Formula, System, Theory, Remark, Reaction energy with each species adsorbed separately [eV]
reaction vtms* → Si(CH3)2(CHCH2)* + CH3* on Al/Cu-terminated η2-CuAl(001) (axes b < c < a), "vtms: vinyltrimethylsilane, SiC5H12", optB88-vdW//rev-vdW-DF2, not checked against measurements, -0.22